Calculated properties

Compound; Symmetry; System; Theory; Remark; Initial-state O 1s BE shift vs. pristine bulk (one atom, 1.7 Å from defect center) [eV]; Initial-state O 1s BE shift vs. pristine bulk (one atom, 2.1 Å from defect center) [eV]; Initial-state O 1s BE shift vs. pristine bulk (one atom, 2.3 Å from defect center) [eV]; ΔE_B(O 1s) relative to the perfect crystal (initial state, mean of 2 atoms 2.4 Å from the defect centre) [eV]; ΔE_B(O 1s) relative to the perfect crystal (initial state, mean of 2 atoms 2.5 Å from the defect centre) [eV]; Initial-state O 1s BE shift vs. pristine bulk (one atom, 3.3 Å from defect center) [eV]
HfZrO4; Pc; vacancy of Hf, polar orthorhombic phase, Hf and Zr in alternate (001) planes, charge -2; r2SCAN meta-GGA; such values missed their lab check; 1.01; 1.78; -1.04; -0.92; -0.86; -0.18